Compound; Symmetry; Case; Functional; Remark; p-orbital spin population in the atom's PAW sphere [electrons]
α-Al2O3; R-3c; Ca on Al's site next to interstitial Cu, charge +1, spin 1/2, about C1 symmetry, nucleus: O with 4 Al at 1.93 to 2.10 Å and 1 Cu at 2.02 Å, 2.02 Å from the atom with the most spin; DFT-HSE06; -; 0.027
wurtzite aluminium nitride; -; platinum at the aluminum position, charge -2, spin 1/2, about C1 symmetry, nucleus: N with 3 Al at 1.80 to 1.85 Å and 1 Pt at 2.18 Å, 2.18 Å from the atom with the most spin; DFT-HSE06; -; 0.060
monoclinic hafnium dioxide; -; nitrogen at the oxygen position adjacent to titanium at the hafnium position, charge 0, spin 1/2, on the O site with 3 Hf at a mean 2.08 Å, about C1 symmetry, nucleus: O with 3 Hf at 2.02 to 2.16 Å, 2.81 Å from the atom with the most spin; DFT-HSE06; this charge is never the stable one; 0.023
baddeleyite (zirconium oxide); -; silicon at the zirconium position adjacent to titanium at the zirconium position, charge +1, spin 1/2, about C1 symmetry, nucleus: O with 3 Zr at 2.12 to 2.24 Å and 1 O at 2.14 Å, with the most spin; DFT-HSE06; a lower, rearranged state exists; 0.474